Simulation summary

| compound | case | theory | remark | isotropic ⁶⁹Ga hyperfine coupling a [MHz] | axial ⁶⁹Ga hyperfine coupling b (A∥ = a + 2b) [MHz] |
|---|---|---|---|---|---|
| GaN | calcium substituting for gallium next to indium substituting for gallium, charge +1, spin 1, about Cs symmetry, nucleus: Ga with 4 N at 1.93 to 1.96 Å, 1.96 Å from the atom with the most spin, mean of 2 alike | HSE06 | the isotropic part lacks core polarization | -50.2 | 0.95 |